Calculated properties

| crystal | space group | theory | remark | energy of mixing from NbSnS3Se and NbSnTe3Se in the Pm structure [meV/atom] |
|---|---|---|---|---|
| monoclinic NbSnTe<sub>2</sub>SSe | Pm | rev-vdW-DF2 | doubtful: it includes the strain energy of another functional's geometry | 8.345 |